Computed values

Zn$_6$InGa$_8$ in R$\bar{3}$, neutral Zn vacancy defect ($\mathrm{Vac_{Zn}}$), pure-element reservoirs, 30-atom supercell / PBEsol / defect formation energy: 0.28 eV
BaAg2SiSe2Te2 in C2, (100) surface, 11.0 Å film / PBEsol / specific surface energy: 0.23 J m⁻²